DFT results

La11Ag9Au4 [Cmmm]; r2SCAN meta-GGA; mean Bader basin volume V_Bader of La: 24.1 Å³; mean Bader basin volume V_Bader of Ag: 29.5 Å³; mean Bader basin volume V_Bader of Au: 28.2 Å³
Au1 Hf1 N1 Zr1 [Cmcm, #63]; r2SCAN meta-GGA; mean Bader basin volume V_Bader of Hf: 13.6 Å³; mean Bader basin volume V_Bader of Zr: 13.8 Å³; mean Bader basin volume V_Bader of Au: 23.5 Å³; mean Bader basin volume V_Bader of N: 12.1 Å³
Ag1 Au1 Sc2 Sn2 [Pm, #6]; r2SCAN meta-GGA; mean Bader basin volume V_Bader of Sc: 12.3 Å³; mean Bader basin volume V_Bader of Ag: 25.0 Å³; mean Bader basin volume V_Bader of Au: 28.9 Å³; mean Bader basin volume V_Bader of Sn: 28.5 Å³
Au5 Mg4 Zr1 [P4/mmm, #123]; r2SCAN meta-GGA; mean Bader basin volume V_Bader of Mg: 5.7 Å³; mean Bader basin volume V_Bader of Zr: 14.6 Å³; mean Bader basin volume V_Bader of Au: 28.5 Å³
Rb3K2NpO6 [C2/m]; r2SCAN meta-GGA; mean Bader basin volume V_Bader of Rb: 25.9 Å³; mean Bader basin volume V_Bader of K: 19.4 Å³; mean Bader basin volume V_Bader of Np: 13.4 Å³; mean Bader basin volume V_Bader of O: 16.7 Å³
C16H16N2O3 [P-1, #2]; r²SCAN+rVV10; mean Bader basin volume V_Bader of C: 9.2 Å³; mean Bader basin volume V_Bader of H: 5.8 Å³; mean Bader basin volume V_Bader of O: 16.1 Å³; mean Bader basin volume V_Bader of N: 12.6 Å³
MgMnZrS4 [Imma]; r2SCAN meta-GGA; mean Bader basin volume V_Bader of Mg: 6.6 Å³; mean Bader basin volume V_Bader of Mn: 11.5 Å³; mean Bader basin volume V_Bader of Zr: 12.5 Å³; mean Bader basin volume V_Bader of S: 30.1 Å³
Nb5 Zn1 [Cmmm, #65]; r2SCAN meta-GGA; mean Bader basin volume V_Bader of Nb: 17.5 Å³; mean Bader basin volume V_Bader of Zn: 16.5 Å³